DFT results

| compound | case | theory | computed VBM–CBM gap [eV] |
|---|---|---|---|
| MnPtCuAl | (110) film, about 11 Å thick, with Ga for the outermost Al | HISS | 0.00 |